Calculated properties

According to r2SCAN+rVV10, orthorhombic P(010) with a tetragonal TlInTe₂(100) overlayer has a work of separation of 0.230 J/m², a shortest distance across of 3.48 Å and an interface dipole of 0.0513 eV.
According to r2SCAN+rVV10, rhombohedral MgTiO₃(0001) with a tetragonal Mo₂N(100) overlayer has a shortest distance across of 2.10 Å and an interface dipole of 1.43 eV.